First-principles data

LDA run on GeBiSbSe4, sheet, two layers, turned 180°, Se over a deeper Se finished: computed band gap = 0.00 eV
PBE run on orthorhombic K2PtS2 [Immm, #71] finished: computed band gap = 1.08 eV
HSE06 run on BaSrTiSnO6 [P4mm], 1 + 1 superlattice finished: computed band gap = 3.38 eV
HSE03 run on SbNbC2, isolated sheet, bilayer, 180° twist, Sb on top of Sb finished: computed band gap = 0.40 eV